With r2SCAN meta-GGA, we obtain for an O atom (bonded to 2 In and 1 Ga; 2.54 Å from the defect) at an O vacancy holding one H (charge +1; as H on metal; the missing O was bonded to 3 In and 1 Zn; nearest metals In at 2.1 Å, In at 2.1 Å, In at 2.5 Å, Zn at 2.7 Å and Ga at 3.1 Å) in amorphous InGaZnO4 (cooled at 3 K/ps) (remark: not checked against measurements; a learned potential made the glass; without the cell's charged background, about 0.2 eV higher per unit of positive charge; with the core hole its sign may differ) an initial-state O 1s binding-energy shift (relative to its element's mean in the defect-free film) of -0.17 eV and an initial-state O 1s binding-energy shift (relative to the same atom without the defect) of 0.44 eV.